formula & theory & remark & site-exchange rate per path with a top-layer atom, 25 °C [s⁻¹] & site-exchange rate per path with a top-layer atom, 100 °C [s⁻¹] & site-exchange rate per path with a top-layer atom, 250 °C [s⁻¹] & site-exchange rate per path with a top-layer atom, 400 °C [s⁻¹] \\
\hline
a single Co adatom on Cu(100) with Si in a quarter of its top layer & transition-state theory on r²SCAN+rVV10 & not checked against measurements; the adatom is metastable, as it's lower once it enters or rearranges the surface; the added element's arrangement is assumed; the prefactor is assumed, and may be tenfold off & 3e+07 & 3.3e+08 & 5.3e+09 & 2.4e+10 \\